Crystal & Symmetry & Case & Functional & Remark & Result \\
\hline
KMgCuS$_2$ & P2/c & at a pressure of 4.5 GPa & PET-OMat-S+D3(BJ) (machine-learned potential) & - & lowest optical phonon at the zone centre (negative if imaginary) 44.72 cm⁻¹ \\
TiIr2Ga & Fm-3m & - & rev-vdW-DF2 & without LO-TO splitting & highest zone-center phonon 228 cm-1 \\